[PET-OMAD-S (machine-learned potential)] Mg2La2Pd in I4/mmm, No. 139: C44 = 20.51 GPa, Poisson's ratio (Voigt–Reuss–Hill average) = 0.364, longitudinal sound velocity vl (polycrystalline) = 3.335 km/s, vt (polycrystal) = 1.540 km/s, Debye temperature from elastic wave velocities = 173.7 K